First-principles data

Within DFT-r2SCAN, tetragonal Ge4NiPd3Y2 [P-4m2] is found to have an absorption cross section per particle volume (C_abs/V) for a small sphere immersed in water, 400 to 700 nm of 24 μm²/μm³ and an absorption cross section per particle volume (C_abs/V) for a small sphere immersed in water, 700 to 1350 nm of 5.7 μm²/μm³.
Within DFT-r2SCAN, Pt2HfSn [Cmcm] is found to have an absorption cross section per particle volume (C_abs/V) for a small sphere immersed in water, 400 to 700 nm of 13 μm²/μm³ and an absorption cross section per particle volume (C_abs/V) for a small sphere immersed in water, 700 to 1350 nm of 5.3 μm²/μm³.
Within DFT-r2SCAN, Ba2Pd2Ga3 [C2/m] is found to have an absorption cross section per particle volume (C_abs/V) for a small sphere immersed in water, 400 to 700 nm of 21 μm²/μm³ and an absorption cross section per particle volume (C_abs/V) for a small sphere immersed in water, 700 to 1350 nm of 7.2 μm²/μm³.
Within r²SCAN+rVV10, monoclinic NbTa2Te6 [C2/m] is found to have an absorption cross section per particle volume (C_abs/V) for a small sphere immersed in water, 400 to 700 nm of 13 μm²/μm³ and an absorption cross section per particle volume (C_abs/V) for a small sphere immersed in water, 700 to 1350 nm of 7.0 μm²/μm³.
Within DFT-r2SCAN, orthorhombic HfIn2Pd3 [Cmmm] is found to have an absorption cross section per particle volume (C_abs/V) for a small sphere immersed in water, 400 to 700 nm of 18 μm²/μm³ and an absorption cross section per particle volume (C_abs/V) for a small sphere immersed in water, 700 to 1350 nm of 6.1 μm²/μm³.
Within DFT-r2SCAN, tetragonal BiInSc6 [P4/mmm] is found to have an absorption cross section per particle volume (C_abs/V) for a small sphere immersed in water, 400 to 700 nm of 18 μm²/μm³ and an absorption cross section per particle volume (C_abs/V) for a small sphere immersed in water, 700 to 1350 nm of 7.8 μm²/μm³.
C15 LuRh2 was studied in DFT-r2SCAN, where its absorption cross section per particle volume (C_abs/V) for a small sphere immersed in water, 400 to 700 nm equals 13 μm²/μm³ and its absorption cross section per particle volume (C_abs/V) for a small sphere immersed in water, 700 to 1350 nm equals 3.0 μm²/μm³.
rhombohedral In3S8TiY3 [R-3m] was studied in r²SCAN+rVV10, where its absorption cross section per particle volume (C_abs/V) for a small sphere immersed in water, 400 to 700 nm equals 6.1 μm²/μm³ and its absorption cross section per particle volume (C_abs/V) for a small sphere immersed in water, 700 to 1350 nm equals 3.9 μm²/μm³.
monoclinic Ga2La3Pd4 [C2/m] was studied in DFT-r2SCAN, where its absorption cross section per particle volume (C_abs/V) for a small sphere immersed in water, 400 to 700 nm equals 21 μm²/μm³ and its absorption cross section per particle volume (C_abs/V) for a small sphere immersed in water, 700 to 1350 nm equals 5.6 μm²/μm³.
Within DFT-r2SCAN, orthorhombic Ag5CuMg6 [Cmmm] is found to have an absorption cross section per particle volume (C_abs/V) for a small sphere immersed in water, 400 to 700 nm of 11 μm²/μm³ and an absorption cross section per particle volume (C_abs/V) for a small sphere immersed in water, 700 to 1350 nm of 3.0 μm²/μm³.
Within DFT-r2SCAN, tetragonal CrMo5Si2 [P-4m2] is found to have an absorption cross section per particle volume (C_abs/V) for a small sphere immersed in water, 400 to 700 nm of 8.7 μm²/μm³ and an absorption cross section per particle volume (C_abs/V) for a small sphere immersed in water, 700 to 1350 nm of 3.8 μm²/μm³.
monoclinic Al7Ga4La3 [C2/m] was studied in DFT-r2SCAN, where its absorption cross section per particle volume (C_abs/V) for a small sphere immersed in water, 400 to 700 nm equals 11 μm²/μm³ and its absorption cross section per particle volume (C_abs/V) for a small sphere immersed in water, 700 to 1350 nm equals 3.5 μm²/μm³.